{"compound": "tetragonal In4SrBa3N4", "space_group": "I4mm", "method": "HSE06", "average volume per atom [Å³ per atom]": 23}
{"compound": "B2 AlRu", "space_group": "Pm-3m", "system": "-0.75% biaxial strain in the (110) plane", "method": "PBEsol", "electronic DOS in a window of about ±0.2 eV centered on the Fermi energy [states/eV per atom]": 0.767, "mean carrier speed at the Fermi energy [10⁵ m/s]": 5.726, "strain energy E_s [meV atom⁻¹]": 1.994, "half-trace of the in-plane stress tensor (compression negative) [GPa]": -3.327}